Computed values

At the r²SCAN+rVV10 level, an N atom (in C2H8NSi; bonded to H, C and Si; accepting an H bond from O, donating an H bond to O) of the adsorbed product of the step O-SiH2(NEt2)* → O-SiH2(NHEt)* + CH2=CH2 (earlier: SiH2(NEt2)2 binds at O-H and loses NEt2 as HNEt2) on low-cristobalite SiO₂ (101) facet terminated by single silanols at 4.9/nm² (adsorbed at an areal density of 0.61/nm²) (remark: the product may have lower forms) shows a N–H bond length of 1.02 Å, a N–C bond length of 1.48 Å, a N–Si bond length of 1.74 Å, an accepted H-bond length (H···acceptor, O donor) of 1.68 Å, a H···acceptor distance of the hydrogen bond donated to O of 2.22 Å and a z − z(top heavy atom of the adsorbate-free surface) of 1.2 Å.

At the r²SCAN+rVV10 level, a surface N atom (bonded to 2 H and Si, and to Zr of the adsorbate; donating an H bond to N; 0.1 Å above the adsorbate-free surface's top heavy atom; one of 3 alike) beside the adsorbed product of the step N-ZrCl3* + NH3 → N-ZrCl2(NH2)* + HCl (earlier: ZrCl4 binds at N-H and loses Cl as HCl) on (0001) surface of β-Si₃N₄ with NH₂ and NH coverages of 6.0 and 6.0 nm⁻² (adsorbed at an areal density of 0.67/nm²) (remark: the product may have lower forms) shows a N–H bond length of 1.01 Å, a N–Si bond length of 1.74 Å, a bond length between surface N and adsorbate Zr of 2.46 Å and a H···acceptor distance of the hydrogen bond donated to N of 2.29 Å.

According to r²SCAN+rVV10, an N atom (in NH2; bonded to 2 H, and to 2 Ru of the surface) of the adsorbed product of the step NH3 → NH2* + H* (NH3 dissociates at a bond to H) on Ru(0001) with one hcp-bound O atom per four top-layer Ru atoms (2×2 periodicity) (adsorbed at an areal density of 0.99/nm²) (remark: the product may have lower forms) has a N–H bond length of 1.02 Å, a minimum N–Ru bond distance to the substrate of 2.07 Å, a longest adsorbate–surface N–Ru bond of 2.14 Å and a z − z(top heavy atom of the adsorbate-free surface) of 0.6 Å.